- 4H-silicon carbide (P63mc, no. 186), S(C)–S(C), 4H polytype, charge +1, spin 1/2, on the hexagonal site of C and the quasi-cubic site of C, about Cs symmetry, nucleus: S with 4 Si at 2.12 to 2.29 Å, part of the defect, 2.29 Å from the atom with the most spin: HSE06 ³³S nuclear quadrupole coupling constant 4.04 MHz, asymmetry parameter η 0.06, atomic spin population (Voronoi partitioning) 0.019 electrons, Ns↑ − Ns↓ in the atom's PAW sphere 0.008 electrons, spin-up minus spin-down p occupation in the atom's PAW sphere 0.005 electrons, d-projected spin magnetization within the atom's PAW sphere 0.002 electrons
- monoclinic HfO2 (P21/c), Mg on Hf's site next to S on O's site, charge +1, spin 1/2, on the O site with 3 Hf at a mean 2.08 Å, about C1 symmetry, nucleus: S with 1 O at 1.61 Å, 1 Mg at 2.43 Å and 2 Hf at 2.70 to 2.95 Å, part of the defect and with the most spin: PBEsol on HSE06 geometries (remark: this charge is never the stable one) ³³S nuclear quadrupole coupling constant 47.5 MHz, atomic spin population (Voronoi partitioning) 0.530 electrons